DFT results

Q: What does DFT-PBEsol give for tetragonal Hf4NiSi in I422, No. 97?
A: The volume per atom is 17.8 Å³ per atom.